First-principles data

When interstitial H in non-crystalline In-Zn oxide of metal ratio In:Zn = 1:2 (156-atom model no. 7) is calculated with r2SCAN + transition-state theory (remark: a learned potential made the glass; the activation energy is too high, to judge by measurements; corrected for the glass's own relaxation), the log10(D [cm²/s]) (q = +1, T = 100 °C) is -14.7, the log10(D [cm²/s]) (q = +1, T = 200 °C) is -12.0, the log10(D [cm²/s]) (q = +1, T = 300 °C) is -10.2 and the log10(D [cm²/s]) (q = +1, T = 400 °C) is -8.9.
When the nonpolar Pbcn phase of Hf0.5Zr0.5O2 with 3.12% cation-site Al and 1.56% anion-site H substitution (zero stress, one Zr16Hf15AlO63H special quasirandom structure (SQS)) is calculated with r2SCAN+rVV10 (remark: not checked against measurements), the calculated band gap (counting any defect levels) is 4.87 eV.
When IrH(PF3)4(ads) → Ir(PF3)4(ads) + H(ads) on Ir(111) at a P precoverage of 5.0 nm⁻² (cell cross-section 1.61 nm^2) is calculated with optB88-vdW//rev-vdW-DF2 (remark: this method puts whole depositions too far uphill), the reaction energy with each species adsorbed separately is -0.37 eV.
When the band of the Hf-O stretch of OH bonded to two Hf (mixed with the bend of OH bonded to two Hf; antisymmetric Hf-O stretch of O bonded to four Hf; the lower in wavenumber of 2 such; one mode per cell) at the reacting site before the step O-H* + O-Hf(OH)3* → (O)2Hf(OH)2* + H2O (earlier: HfCl4 binds at O-H and loses Cl as HCl, then H2O replaces the grafted group's Cl with OH, releasing HCl (three times)) on hydroxylated monoclinic HfO2(-111), with 2.3 terminal OH and 2.3 bridging OH per nm² (1.3 nm² cell) is calculated with rev-vdW-DF2 (remark: not checked against measurements; less sure, as it couples to atoms that were held), the integrated IR absorption intensity per cell, polarised along the surface normal is 1.4 km/mol.
We ran PBEsol ΔSCF on HSE06 geometries on an O atom (bonded to 2 Si at 1.62 to 1.64 Å with an angle of 167°; 5.4 Å from the defect's centre; 0.5 Å into the amorphous Si4O5N2 from the interface) at an N vacancy (charge 0; spin moment 1 μB; 1.6 Å into the amorphous Si4O5N2 from the interface) in a stack of Si4O5N2/Si(001) (remark: atoms' shifts narrowly missed their lab check; one small model of the interface; the mean of any spin-split line; the carrier is trapped on other atoms nearby) and found that its O 1s XPS peak shift toward higher binding energy from the average position inside the amorphous Si4O5N2 before the defect is introduced is -0.93 eV.
We ran rev-vdW-DF2//r2SCAN+rVV10 on the reaction B(C2H5)3(g) → B(C2H5)2* + C2H5* (dissociative adsorption; B(C2H5)2 goes to the N atom and C2H5 to the Al atom) at two bonded surface atoms (bare Al and bare N) on adsorbate-free AlN(11-20) (slab area 1.07 nm² per cell) (remark: not checked against measurements) and found that its E(pre-reaction complex) − E(surface) − E(gas-phase reactant) is -2.01 eV and its final-state energy referenced to the separated reactants is -1.92 eV.
When an ordered monolayer of the thiol C4H10S (R-SH → RS* + H*, R = butyl, H* on a surface anion) on bare RuO2(110) (2.55 molecules per nm², 1 per cell) is calculated with BEEF-vdW on rev-vdW-DF2 geometries (remark: this kind of calculation missed its lab check; r2SCAN+rVV10's magnetism here may be an artefact; such changes were mostly too negative; without spin, though the layer may be magnetic), the work function change upon coating is -0.83 eV.
When the Zn_Cu substitutional defect at the Σ5(210)[001] STGB in fcc Cu (one Zn per 0.14 nm² of grain boundary, 0 K tensile test along the boundary normal without Poisson contraction, 30-site bicrystal, smallest width 3.6 Å, boundary separation 12 Å, strain referenced to the pristine bicrystal length, tensile positive) is calculated with GGA-PBEsol, the normal stress at 18% strain is 18.7 GPa, the normal stress at 19.5% strain is 19.0 GPa and the normal stress at 20.25% strain is 18.9 GPa.
When the reaction O-AlMeCl* + N2H4 → O-AlCl(NHNH2)* + CH4 (co-reactant's ligand exchange; following O-H* + AlMe2Cl → O-AlMeCl* + CH4; the grafted Al is bonded to one O and one OH of the surface) on α-cristobalite SiO2(101) with 4.9 single silanols per nm² (1.63 nm² cell) is calculated with rev-vdW-DF2//r2SCAN+rVV10 (remark: not checked against measurements; includes a rearrangement of the surface), the E(pre-reaction complex) − E(surface) − E(gas-phase reactant) is -1.21 eV.
When an O vacancy with added 2 H near the interface of HfO2 on GaN(0001) (0.8 Å into the amorphous HfO2 from interface 1, the Ga face, (0001), of GaN against HfO2) is calculated with HSE (remark: one site in one model; includes a wider rearrangement of the stack; not checked against measurements), the binding energy (positive if bound) relative to 2 separate atoms of interstitial H 4.6 Å into the amorphous HfO2 (Fermi level at the CBM of GaN) is 0.25 eV.
We ran LAK with a full core hole on r2SCAN geometries on an O atom (neighbours Zn at 1.79 Å (which has 3 O), Zn at 1.91 Å (4 O), Zn at 1.91 Å (4 O); 3.02 Å from the defect) at an O vacancy (charge 0; the missing O was bonded to 1 Ga and 2 Zn; nearest metals Ga at 1.5 Å, Zn at 1.5 Å, Zn at 2.2 Å, Zn at 3.2 Å and Zn at 3.6 Å) in amorphous Ga-Zn-O with Ga:Zn = 1:5 (1 eV broadening applied, energy calibrant: measured ZnO peak) (remark: not checked against measurements; a learned potential made the glass) and found that its maximum cross-section σ_max of the 1st of 4 O K-edge absorption peaks is 0.83 Mb, its O K-edge XAS peak cross-section (peak 2 of 4) is 0.74 Mb, its absolute height of the 3rd of 4 oxygen K-edge absorption peaks is 0.51 Mb and its oxygen K-edge X-ray absorption cross section at peak 4 of 4 is 0.51 Mb.
When a Ga atom (bonded to 3 N at 1.96 to 2.00 Å; 1.9 Å from the defect's centre; 6.1 Å into the Al0.25Ga0.75N from the interface at the N face (000-1) of GaN) at an N vacancy (charge 0; spin moment 1 μB; 6.1 Å into the Al0.25Ga0.75N from the interface at the Ga face (0001) of GaN) in a stack of pseudomorphic Al0.25Ga0.75N on GaN(0001) is calculated with HSE06 ΔSCF (remark: atoms' shifts narrowly missed their lab check; one small model of the interface; the alloy is an ordered stand-in; the mean of any spin-split line; includes this model's interface dipole), the EB(Ga 2p) − ⟨EB⟩(Ga 2p inside defect-free GaN) is -0.20 eV.